Within HSE, BaCu(SeO$_{4}$)$_{2}$ [P$\bar{1}$] is found to have a calculated direct band gap of 4.21 eV.
Bi$_{3}$Al$_{5}$S$_{12}$ [Ia$\bar{3}$d] was studied in HSE, where its calculated direct band gap equals 2.88 eV, its calculated band-gap energy (incl. SOC) equals 2.21 eV and its calculated smallest same-k valence-to-conduction gap with SOC equals 2.21 eV.
Within r²SCAN+rVV10, CuMg$_{2}$Cl$_{6}$ [C2/m] is found to have a calculated direct band gap of 0.41 eV.
Within HSE, Fr$_{4}$Pd(PO$_{4}$)$_{2}$ [P$\bar{1}$] is found to have a calculated direct band gap of 3.96 eV, a calculated band-gap energy (incl. SOC) of 3.94 eV and a calculated smallest same-k valence-to-conduction gap with SOC of 3.96 eV.